| Compound | Space group | Theory | Result |
|---|---|---|---|
| Cs2FeF4 | I4/mmm | HSE06 | HSE06 band gap reduction on ferromagnetic spin alignment 0.28 eV; HSE06 electronic gap with all magnetic moments aligned parallel 3.59 eV |
| Co2SeCl2 | I-4m2 | a test of r²SCAN's magnetic order (no splitting calculated) | mean AM spin splitting at the HSE06 level 0.000 eV |